Formula  Symmetry  Case  Method  Density of electronic states g(E) within roughly 0.2 eV on either side of the Fermi level [states/eV per atom]
(010)-oriented NiCoAs surface  No. 62  d_slab = 5.2 Å  r²SCAN+rVV10  0.688